DFT results

crystal & space group & functional & specific heat at constant volume at 298 K [J g⁻¹ K⁻¹] \\
\hline
strontium manganese oxide Sr$_{3}$Mn$_{2}$O$_{7}$ & I4/mmm, no. 139 & r2SCAN+U & 0.497 \\
CaMoSbO$_{6}$ & C2/c, no. 15 & r2SCAN+U & 0.475 \\
ZnInAlO4 & Cmcm & DFT (r2SCAN) & 0.476 \\
calcium lanthanum gallium sulfide CaLaGa$_{3}$S$_{7}$ & P2$_{1}$, no. 4 & DFT (r2SCAN) & 0.441 \\
strontium lanthanum oxide SrLa$_{2}$O$_{4}$ & Fd$\bar{3}$m, no. 227 & DFT (r2SCAN) & 0.357 \\
NiSeO2 & P1 & r2SCAN+U & 0.477 \\
Ag$_{2}$MnGeS$_{4}$ & I$\bar{4}$, no. 82 & DFT (r2SCAN) & 0.387 \\
SrMg(CO3)2 & R-3 & DFT (r2SCAN) & 0.673 \\
LaCrS3 & Pnma & DFT (r2SCAN) & 0.394 \\
CsCl-type TlI & Pm-3m & r2SCAN+rVV10 & 0.150 \\
potassium barium chromium oxide K$_{2}$BaCr$_{2}$O$_{8}$ & R$\bar{3}$m, no. 166 & DFT (r2SCAN) & 0.552 \\
Ba3MgSi2O8 & P-3 & DFT (r2SCAN) & 0.420 \\